Simulation summary

Crystal	Space group	System	Theory	Remark	Result
Ir4Bi3Sb2S3	R3	-	Meep, on r²SCAN+rVV10	-	wire grid polarizer contrast ratio at 248 nm 34.5 dB; WGP transmittance at 248 nm 46 %
Bi2Ru2O7	Fd-3m	gap: HSE06, wavelength: 248, period: 100, width: 30, height: 150	Meep, on r²SCAN	-	wire grid polarizer contrast ratio at 248 nm 40.1 dB; WGP transmittance at 248 nm 42 %
Ti₂GeO₆	P4₂/mnm	-	Meep, on r²SCAN+U with the gap of HSE06	-	wire grid polarizer contrast ratio at 248 nm 32.5 dB; WGP transmittance at 248 nm 38 %
Hg2Nb2O7	Fd-3m	-	Meep, on r²SCAN with the gap of HSE06	-	wire grid polarizer contrast ratio at 248 nm 37.7 dB; WGP transmittance at 248 nm 27 %
indium titanium molybdenum oxide (In₂TiMoO₈)	P2	gap: HSE06, wavelength: 248, period: 100, width: 30, height: 150	Meep, on r²SCAN with the gap of HSE06	-	wire grid polarizer contrast ratio at 248 nm 27.7 dB; WGP transmittance at 248 nm 46 %
Ba2Ta6Nb9O32	R-3	gap: HSE06, wavelength: 248, period: 100, width: 30, height: 150	Meep, on r²SCAN	-	wire grid polarizer contrast ratio at 248 nm 38.8 dB; WGP transmittance at 248 nm 41 %
MgTaRu₂ intermetallic	Fm3̄m	-	Meep, on r²SCAN	-	wire grid polarizer contrast ratio at 248 nm 30.3 dB; WGP transmittance at 248 nm 51 %
TlSbO₂	C2/c	-	Meep, on r²SCAN with the gap of HSE06	-	wire grid polarizer contrast ratio at 248 nm 38.8 dB; WGP transmittance at 248 nm 42 %
Re3Ru2OsB9	R3m	-	Meep, on r²SCAN	-	wire grid polarizer contrast ratio at 248 nm 39.1 dB; WGP transmittance at 248 nm 42 %
SrCa3Te4	Pm-3m	-	Meep, on r²SCAN with the gap of HSE06	-	wire grid polarizer contrast ratio at 248 nm 45.7 dB; WGP transmittance at 248 nm 41 %
Hf₄AsN₄Br₂	R3m	-	Meep, on r²SCAN+D4	-	wire grid polarizer contrast ratio at 248 nm 44.5 dB; WGP transmittance at 248 nm 41 %
Nb₅Ta₂Zr₅O₅N₁₅	Cm	-	Meep, on r²SCAN with the gap of HSE06	-	wire grid polarizer contrast ratio at 248 nm 53.3 dB
magnesium niobium nitride (MgNb₂N₃)	P6₃22	-	Meep, on r²SCAN	-	wire grid polarizer contrast ratio at 248 nm 45.9 dB; WGP transmittance at 248 nm 42 %
MgNaGeTe₃	P3̄1m	-	Meep, on r²SCAN with the gap of HSE06	-	wire grid polarizer contrast ratio at 248 nm 50.8 dB; WGP transmittance at 248 nm 40 %
RhCdBi	F-43m	-	Meep, on r²SCAN+rVV10	-	wire grid polarizer contrast ratio at 248 nm 24.4 dB; WGP transmittance at 248 nm 44 %
Li2YCu2Te4	P-3m1	gap: HSE06, wavelength: 248, period: 100, width: 30, height: 150	Meep, on r²SCAN	-	wire grid polarizer contrast ratio at 248 nm 40.9 dB; WGP transmittance at 248 nm 41 %
AuSiP	R3m	-	Meep, on r²SCAN with the gap of HSE06	-	wire grid polarizer contrast ratio at 248 nm 39.3 dB; WGP transmittance at 248 nm 42 %
Zr7Al6C11	R-3m	-	Meep, on r²SCAN	-	wire grid polarizer contrast ratio at 248 nm 60.6 dB; WGP transmittance at 248 nm 41 %
delafossite CoCuO₂	-	-	Meep, on r²SCAN+U with the gap of HSE06	-	wire grid polarizer contrast ratio at 248 nm 49.3 dB; WGP transmittance at 248 nm 40 %
hafnium aluminum carbide (Hf₃Al₃C₅)	P6₃/mmc	-	Meep, on r²SCAN	-	wire grid polarizer contrast ratio at 248 nm 43.8 dB; WGP transmittance at 248 nm 42 %
copper palladium oxide (Cu₂Pd₃O₈)	P1̄	-	Meep, on r²SCAN+U with the gap of HSE06	-	wire grid polarizer contrast ratio at 248 nm 37.5 dB; WGP transmittance at 248 nm 43 %
Ca2MgMoO6	P21/c	-	Meep, on r²SCAN+U with the gap of HSE06	-	wire grid polarizer contrast ratio at 248 nm 30.9 dB; WGP transmittance at 248 nm 44 %
hafnium titanium tin carbide (Hf₄TiSnC₄)	P6₃mc	gap: HSE06, wavelength: 248, period: 100, width: 30, height: 150	an index that was given by hand	with an index that was given by hand	wire grid polarizer contrast ratio at 248 nm 35.2 dB; WGP transmittance at 248 nm 44 %; n (film, λ = 248 nm) 2.47; extinction coefficient k of the film at 248 nm 2.30
lithium indium aluminum telluride (Li₃In₂AlTe₆)	I4̄2d	-	Meep, on r²SCAN with the gap of HSE06	-	wire grid polarizer contrast ratio at 248 nm 45.1 dB; WGP transmittance at 248 nm 40 %